| compound | case | theory | result |
|---|---|---|---|
| Cr single atom on a free-standing 1H-WS2 monolayer with a single O-for-S substitution in the top S layer | where it lands from above | r²SCAN+rVV10 | Bader charge of Cr 0.65 e; Cr magnetic moment (Hirshfeld) 4.85 μB; total spin moment of the cell 6 μB; d_min(Cr–O) 2.18 Å; d_min(Cr–S) 2.54 Å; d_min(Cr–W) 3.03 Å |
| Cr adatom on free-standing graphene with a divacancy having 4 edge C atoms substituted by O | where it lands | r²SCAN+rVV10 | Bader charge of Cr 0.88 e; d_min(Cr–O) 2.13 Å |